free-standing (011) slab of polar orthorhombic (Pca21) HfO2 with 8 cation layers, polar axis c, with 1 H2O taken up on each face per 37 Å² cell by r2SCAN+rVV10 (remark: not checked against measurements; includes the effect of the field from its faces' net charge; it may have no barrier to the lower form; only metastable) → ΔE above the lowest-energy configuration found for the same film 31 meV per cation